Experiment gives BiBr3 (P21/c) a density of 5.7 g/cm³ (298 K).
Task: estimate the r2SCAN+D3(BJ) result for BiBr3 (R-3).
Answer: a-axis length 7.160 angstrom, unit-cell parameter c 19.24 angstrom, mass per unit volume 5.233 g/cm3, mean nearest-neighbor separation 2.867 angstrom and mean separation ⟨d⟩ between bromine and its 2 closest neighbors 2.877 angstrom

Q: What does DFT-PBEsol give for Mg5Pt6Al (No. 71)?
A: The E_form is -0.88 eV per atom.

Q: What does DFT-r2SCAN give for a substitutional tellurium impurity at the hafnium site in HfGeO4 (No. 88) (substituted fraction x = 1/4)?
A: The a-axis length is 4.883 angstrom, the unit-cell parameter c is 10.64 angstrom, the average bond length at the dopant site (8 nearest neighbors) is 2.282 angstrom and the relative change in volume per atom is 2.298 %.

Q: What does DFT-PBEsol give for a substitutional antimony impurity at the germanium site (site 3 of 3) in Ge5Si3 (No. 115) (substituted fraction x = 1/20)?
A: The substitution energy E_sub is 0.85 eV.

Q: What does DFT-r2SCAN give for a neutral iridium vacancy (site 2 of 3) in Sc6Ir5Pt (No. 65) (36-atom supercell, elemental reference states)?
A: The formation energy E_f is 2.03 eV.

Task: estimate the MS-B86bl result for Y4P3Sb (No. 65) (remark: doubtful: it includes the strain energy of another functional's geometry).
Answer: E_form -1.55 eV per atom

Task: estimate the r2SCAN+SOC result for the (100) surface of TaPd3 (Pmmn) (4.5 Å film).
Answer: work function 5.07 eV

Task: estimate the DFT-PBEsol result for MoCrC (No. 156).
Answer: lowest ω_opt(Γ) (< 0 if imaginary) 234.6 cm⁻¹

Q: What does DFT-r2SCAN give for the (010) surface plane of CaBiO3 (No. 14) (9.0 Å thick)?
A: The IP is 5.66 eV.

Task: estimate the DFT-r2SCAN result for Ca2Ir4ZnGa3 (No. 115).
Answer: electronic density of states near the Fermi level (within about 0.4 eV) 0.376 states/eV per atom

Task: estimate the DFT-PBEsol result for Sc3ZrO6 (P21/m).
Answer: volume 10.9 Å^3/atom

Q: What does DFT-HSE06 give for a substitutional germanium impurity at the antimony site (next to 2 B and 2 Ga) in Ga4BAs3Sb2 (No. 8) (substituted fraction x = 1/10)?
A: The computed largest energy gap near the Fermi level is 0.782 eV and the computed gap between the highest occupied and lowest unoccupied levels is 0.000 eV.

Q: What does OFR2 give for Ca4MgNbO6 (No. 12) (remark: doubtful: it includes the strain energy of another functional's geometry)?
A: The ΔE_mix vs. C2/m Mg5NbO6 and C2/m Ca5NbO6 is 20.08 meV per atom.

Q: What does DFT-HSE06 give for a substitutional germanium impurity at the silicon site in β-K2SO4-type Ba2SiO4 (substituted fraction x = 1/4)?
A: The a-axis length is 7.517 angstrom, the b lattice parameter is 5.844 angstrom, the unit-cell parameter c is 10.37 angstrom, the average bond length at the dopant site (4 nearest neighbors) is 1.750 angstrom and the relative change in volume per atom is 1.584 %.

Q: What does PET-MAD-S 1.6 (machine-learned potential) give for Ba2MoW5Se6 (Pm)?
A: The incompressibility is 54 GPa.

Task: estimate the r2SCAN-L result for a neutral tellurium vacancy in Ca3NTe (No. 221) (40-atom supercell, elemental reference states) (remark: doubtful: it includes the strain energy of another functional's geometry).
Answer: formation energy E_f 3.67 eV